Calculated properties

revPBE predicts that Mg3Zn3Te2Se4 (#8) (remark: doubtful: it includes the strain energy of another functional's geometry) has an E_f of -0.83 eV/atom.
PBEsol predicts that a neutral P vacancy in NaPF6 (R-3) (32-atom cell) has a net magnetic moment of the simulation cell (spin only) of 5 μ_B and a largest single-site spin moment (m_max) of 0.631 μ_B.
PBEsol predicts that the (001) surface plane of low cristobalite (silica) (8.8 Å thick) has a computed band-gap energy of 3.62 eV. In experiments on bulk SiO2 (phase not stated), the band gap is 8.95 eV.
LDA gives K2MgMnF6 (potassium magnesium manganese fluoride) (#12) a magnetic moment of 0.50 μB/atom.